Simulation summary

According to ωB97X-D3(BJ), gaseous CuCl(thf)⁺ (doublet, cation of: chloro(tetrahydrofuran)copper) has a distance between the copper and chlorine atoms of 2.028 Å, a distance between the copper and oxygen atoms of 1.856 Å and a θ(Cl–Cu–O) of 178 degrees.
According to ωB97X-D3(BJ), the product adduct in the gas-phase ligand-exchange reaction of CuCl with SiH<sub>2</sub>I<sub>2</sub> to give CuI and SiH<sub>2</sub>ClI (multiplicity: singlet) has a Cu-Cl bond length (bond that breaks during the reaction) of 3.48 Å, a MBO of the Cu–Cl bond that breaks in the reaction of 0.00, a Si-I bond length (bond that breaks during the reaction) of 4.62 Å, a MBO of the Si–I bond that breaks in the reaction of 0.00, a r(Cu–I) for the bond made in the reaction of 2.38 Å and a MBO(Cu–I) for the bond formed during the reaction of 1.04.
At the PBE0-D3(BJ) level, gaseous CuCl2 shows a d(Cu-Cl), centre to ligand of 2.043 Å, a partial charge on the central Cu from IAO population analysis of 1.02 e and a q<sub>Bader</sub>(Cu), central atom of 0.93 e.
At the PBE0-D3(BJ) level, gaseous CuCl shows a d(Cu-Cl), centre to ligand of 2.050 Å, a partial charge on the central Cu from IAO population analysis of 0.60 e and a q<sub>Bader</sub>(Cu), central atom of 0.56 e.
At the ωB97X-D3(BJ) level, the bimolecular gas-phase insertion step SiH<sub>2</sub> + CuCl → Cu(SiH<sub>2</sub>Cl) shows a Cu–Cl distance in the product (broken bond) of 3.55 Å, a Mayer bond order between the formerly bonded Cu and Cl atoms in the product of 0.03, a Cu-Si distance in the product (new bond) of 2.25 Å, a BO_Mayer(Cu–Si) of the new bond in the product of 1.06, a Si-Cl distance in the product (new bond) of 2.09 Å and a BO_Mayer(Si–Cl) of the new bond in the product of 1.06.
According to ωB97X-D3(BJ), gaseous CuClBr⁻ (singlet, anion of: bromochlorocopper) has a distance between the copper and chlorine atoms of 2.149 Å, a distance between the copper and bromine atoms of 2.276 Å and a θ(Br–Cu–Cl) of 180 degrees.
At the ωB97X-D3(BJ) level, the transition state of the gas-phase abstraction CuCl + SiH3 → Cu + SiH3Cl (doublet path) shows a r_Cu–Cl (breaking bond) of 2.29 Å, a Mayer bond order of the breaking Cu–Cl bond of 0.48, a forming Si–Cl bond length of 2.32 Å and a BO_Mayer(Si–Cl) of the forming bond of 0.67.
According to ωB97X-D3(BJ), the entrance-channel complex of the gas-phase CuCl + AlH(CH<sub>3</sub>)<sub>2</sub> → CuH + Al(CH<sub>3</sub>)<sub>2</sub>Cl exchange reaction (multiplicity: singlet) has a Cu-Cl bond length (bond that breaks during the reaction) of 2.22 Å, a MBO of the Cu–Cl bond that breaks in the reaction of 0.59, an Al-H bond length (bond that breaks during the reaction) of 1.58 Å, a MBO of the Al–H bond that breaks in the reaction of 0.95, a r(Cu–H) for the bond made in the reaction of 3.38 Å and a MBO(Cu–H) for the bond formed during the reaction of 0.00.